{"compound": "MoReS4", "system": "sheet, +1% biaxial strain in its plane", "method": "LDA", "near-Fermi-level density of states (DOS, window half-width ≈ 0.2 eV) [states/eV per atom]": 0.507, "total energy per atom referenced to zero strain [meV per atom]": 2.171, "mean in-plane stress (σxx + σyy)/2 (negative in compression) [N/m]": 1.118}
{"compound": "HfMoN2", "space_group": "No. 123", "system": "at the lattice parameters of TiMoN2", "method": "revTPSS", "near-Fermi-level density of states (DOS, window half-width ≈ 0.2 eV) [states/eV per atom]": 0.543, "Fermi-surface average of vF [10⁵ m/s]": 5.771}